Cd₂AsCl, isolated sheet
functional: PBE
remark: doubtful: the k-mesh, or the interpolation on it, may be too coarse
lowest zone-center optical phonon frequency (negative if imaginary): 35.49 cm^-1

Cu₂MnSn (space group No. 63), (100) plane strained biaxially by -0.75%
functional: LDA
net magnetization: 0.92 μB/atom
observed: unstrained Cu2MnSn (Fm-3m): saturation moment per atom 1.02 μB

AlBP₂ (space group No. 25)
functional: rSCAN
theoretical smallest direct gap: 1.013 eV

HgHfNSb (space group No. 156)
functional: PBEsol
remark: doubtful: it includes the strain energy of another functional's geometry
heat of formation: 0.21 eV/atom